First-principles data

r2SCAN on r2SCAN+rVV10 geometries run on uncovered (111) face of copper, surface Cu atom (bonded to 9 Cu, and to N of the adsorbate; 0.1 Å above the adsorbate-free surface's top heavy atom) beside intact adsorbed SiH2(NMe2)2, coverage = 1.14/nm2 finished: Bader effective charge of copper in the ground state = 0.13 e, Bader charge of Cu with the core hole (hole charge included) = 0.63 e
G0W0@ωB97X-D3(BJ)//ωB97X-D3(BJ) run on gaseous Ru(PF3)3, name: tris(trifluorophosphine)ruthenium (remark: not checked against measurements; a ground state's spin is unsure) finished: binding energy of occupied level 13, counted from the highest, with levels of like energy grouped = 19.2 eV, binding energy of occupied level 14, counted from the highest, with levels of like energy grouped = 19.2 eV, binding energy of occupied level 15, counted from the highest, with levels of like energy grouped = 19.7 eV, binding energy of occupied level 16, counted from the highest, with levels of like energy grouped = 22.5 eV, binding energy of occupied level 17, counted from the highest, with levels of like energy grouped = 38.2 eV, binding energy of occupied level 18, counted from the highest, with levels of like energy grouped = 39.7 eV